{"formula": "InGaZnO4 quenched into the amorphous state at 3 K ps⁻¹", "case": "O atom (bonded to 2 In, 1 Ga and 1 Zn at 1.97 to 2.26 Å), defect-free quenched configuration #1", "xc": "LAK on r²SCAN geometries", "remark": "such values missed their lab check; a learned potential made the glass", "¹⁷O quadrupolar coupling constant C_Q [MHz]": 1.62}